## Ag2ZnFeF7 (Imma)
r2SCAN+U results
ΔE to next VB (same spin): 0.00 eV